## PtSnBr6 (R3)
rev-vdW-DF2 results
magnetic moment: 0.00 μ_B/atom

## LiAsSe (P2/c)
r²SCAN results
average volume per atom: 23.9 Å3/atom

## BaGa2Se4 (Cccm)
GGA-PBE results
volumetric mass density: 4.67 g/cm3
E_compound − E_competing phases: -48 meV/atom
energy of cohesion: 3.62 eV/atom
experiment: density 4.78 g/cm³ (SrAl2Se4 type, directly measured density)

## Rb2PdAs2 (Cmcm)
GGA-PBE results
E_form: -0.51 eV/atom

## sodium orthogermanate (P-1)
r²SCAN results
volumetric mass density: 3.14 g/cm3
E_compound − E_competing phases: -123 meV/atom
energy of cohesion: 4.05 eV/atom

## Ba2AgBi (Fm-3m)
r²SCAN+rVV10 results
E_form: -0.79 eV/atom

## Ba3Ho2O6 (R-3c)
HSE results
volumetric mass density: 7.15 g/cm3
E_compound − E_competing phases: 20 meV/atom

## O (Aea2)
r²SCAN+D4 results
E_form: 0.53 eV/atom

## RbHgF2 (I4/mmm)
r²SCAN results
E_form: -1.97 eV/atom

## MnCrTe2I (Pnma)
r²SCAN+rVV10 results
volumetric mass density: 5.80 g/cm3
energy of cohesion: 3.25 eV/atom

## K2Zr2S5 (C2/m)
PET-MAD, harmonic (on a structure that the potential relaxed and DFT didn't) results
lowest Γ-point optical phonon frequency from a machine-learned potential (negative if imaginary): 45 1/cm
highest Γ-point phonon frequency without LO-TO splitting (machine-learning potential): 378 1/cm
MLIP-predicted frequency of the softest cell-doubling mode (negative for an unstable mode): 16 1/cm
largest imaginary phonon frequency from a machine-learning potential (given as negative, 0 if none): 0 1/cm
phonon ω_max (MLIP): 383 1/cm
average phonon frequency from a machine-learning interatomic potential: 188 1/cm

## NdO5H7 (P2_12_12_1)
a learned potential, on a structure that the potential relaxed and DFT didn't results
volume after relaxation with a machine-learning interatomic potential instead of DFT: 8.88 Å3/atom
E_f (MLIP energy and geometry, not DFT-relaxed): -1.602 eV/atom
machine-learned force field energy above the hull of competing phases (MLFF-optimised geometry, not optimised by DFT): 62 meV/atom